Simulation summary

| Formula | Symmetry | Case | Method | Remark | Result |
|---|---|---|---|---|---|
| Lu₂Ni₂In | - | slab cut parallel to the (100) plane, t ≈ 7 Å, outermost Lu atoms replaced with Sc | PBEsol | - | density of states within about 0.2 eV of the Fermi energy 0.728 states/eV per atom |
| ZrTi2Te6 | P-31m | - | rev-vdW-DF2 | - | density of states within about 0.2 eV of the Fermi energy 0.465 states/eV per atom |
| BaAg₂Sb₂(110) surface | P4/nmm, No. 129 | film 4.8 angstroms in thickness | PBEsol | - | density of states within about 0.2 eV of the Fermi energy 0.430 states/eV per atom |
| Sc₅RuAl₄(110) surface | P4/mmm, No. 123 | film 7.0 angstroms in thickness | LDA | - | density of states within about 0.2 eV of the Fermi energy 0.942 states/eV per atom |
| Hf₅MoRu₄(101) surface | P4/mmm, No. 123 | film 12.6 angstroms in thickness | HSE06 | - | density of states within about 0.2 eV of the Fermi energy 0.351 states/eV per atom |
| CaLaPd₄Ge₂(112̄0) surface | P6̄m2, No. 187 | film 8.7 angstroms in thickness | r2SCAN | - | density of states within about 0.2 eV of the Fermi energy 0.671 states/eV per atom |
| TiV₂NiSi₂ | R3̄m, No. 166 | - | r²SCAN+rVV10 | - | density of states within about 0.2 eV of the Fermi energy 0.798 states/eV per atom |
| TiMo₈ | C2/m, No. 12 | - | N12 | - | density of states within about 0.2 eV of the Fermi energy 0.591 states/eV per atom |
| Ba2Sr7 | P-3m1 | - | PBEsol | - | density of states within about 0.2 eV of the Fermi energy 1.274 states/eV per atom; polycrystalline shear modulus in the Voigt-Reuss-Hill approximation 6.64 GPa; Hill-averaged Young's modulus 16.77 GPa; C11 26.08 GPa; C12 6.56 GPa; C13 2.73 GPa |
| CaMg3Cu3 | P63/m | (0001) surface, 8.4 Å film | PBEsol | doubtful | density of states within about 0.2 eV of the Fermi energy 0.442 states/eV per atom |
| Hf₄S(001) surface | P2/c, No. 13 | film 8.6 angstroms in thickness | rMS-RPBEl | - | density of states within about 0.2 eV of the Fermi energy 1.161 states/eV per atom |
| Hf₄C₃N(110) surface | P4/mmm, No. 123 | film 9.2 angstroms in thickness | PBEsol | - | density of states within about 0.2 eV of the Fermi energy 0.172 states/eV per atom |
| Ni₈Al(001) surface | I4/mmm, No. 139 | film 7.0 angstroms in thickness | r2SCAN | - | density of states within about 0.2 eV of the Fermi energy 1.202 states/eV per atom; spin polarization around the Fermi energy -67.24 %; highest spin moment of any atom 0.716 μ_B |
| Rb2IrO2F4 | C2/m | - | LDA | - | density of states within about 0.2 eV of the Fermi energy 0.552 states/eV per atom; spin polarization around the Fermi energy 96.00 %; highest spin moment of any atom 0.394 μ_B |
| LaZnAsN | P63mc | (11-20) surface, 4.0 Å film | PBEsol | - | density of states within about 0.2 eV of the Fermi energy 0.889 states/eV per atom |
| trinickel silicide (Ni₃Si) | I4/mmm, No. 139 | (100) face, film 7.0 angstroms in thickness | LDA | - | density of states within about 0.2 eV of the Fermi energy 1.030 states/eV per atom |